DFT results

When substitutional N on the O site next to substitutional F on the O site in periclase (MgO) (charge 0, atom: Mg with 1 N at 2.04 Å, 4 O at 2.04 to 2.13 Å and 1 F at 2.28 Å, 2.0 Å from the defect) is calculated with r2SCAN, the net Bader charge on Mg in the ground state is 1.65 e and the defect-induced change in the Bader charge on magnesium is -0.02 e.